MgZnAl<sub>4</sub>O<sub>8</sub> (Amm2) by r²SCAN -> energy of formation -3.00 eV/atom
Sc<sub>4</sub>In<sub>2</sub>O (I4/mmm) by r2SCAN+D3(BJ)-ATM -> density of states within about 0.2 eV of the Fermi level 0.466 states/eV per atom
Hf<sub>3</sub>RhCu<sub>2</sub>Al<sub>3</sub> (P31m) by HSE -> density of states within about 0.4 eV of the Fermi level 0.468 states/eV per atom
K<sub>2</sub>MgGeS<sub>4</sub> (C2), (100) facet, 7.1 Å thin film by SevenNet-l3i5 (machine-learned potential) -> surface energy 0.08 J/m2
V12Al3Sn (Fm-3) by HISS -> calculated band gap 0.00 eV
Ni3ZnAl2 (P4/mmm) by r2SCAN+rVV10 -> density of states within about 0.2 eV of the Fermi level 0.450 states/eV per atom
Mn6Fe2Co (Immm) by PET-OMat-S (machine-learned potential) -> elastic Debye temperature 438.6 K
CuCdHgAlS4 (I-4, no. 82) by GGA-PBEsol -> bulk modulus 74 GPa
LaNiGe (P6<sub>3</sub>/mmc), (11-20) facet, 6.2 Å thin film by HSE -> calculated band gap 0.00 eV
Au<sub>2</sub>Ag<sub>3</sub>Cu<sub>2</sub> (Cmmm), (110) facet, 12.0 Å thin film by r²SCAN -> surface energy 1.19 J/m2
ScZrRu<sub>2</sub> (Fm-3m) by r2SCAN+rVV10 (remark: doubtful: it includes the strain energy of another functional's geometry) -> energy of formation -0.71 eV/atom
MnAs<sub>2</sub>F<sub>12</sub> (P-1) by rVV10 -> volume 12.9 Å³/atom
Al5As2Sb3 (Cm) by PET-OMat-S (machine-learned potential) -> shear modulus (Hill average) 32.12 GPa, Young's modulus (Hill average) 80.68 GPa, Poisson's ratio (Hill average) 0.256, Vickers hardness (empirical estimate) 4.851 GPa, longitudinal speed of sound in a polycrystal 4.982 km/s, transverse speed of sound in a polycrystal 2.854 km/s
YAlGeO<sub>5</sub> (Pbam), Sn<sub>Al</sub>, 1/4 substitution by GGA-PBEsol -> substitution energy 6.61 eV
Mg<sub>2</sub>Sn<sub>2</sub>GeO<sub>8</sub> (C2/m), (100) facet, 5.0 Å thin film by HISS -> calculated smallest direct gap 5.662 eV
LaRhCuZn (R3m), (11-20) facet, 6.4 Å thin film by r2SCAN+SOC -> work function 3.50 eV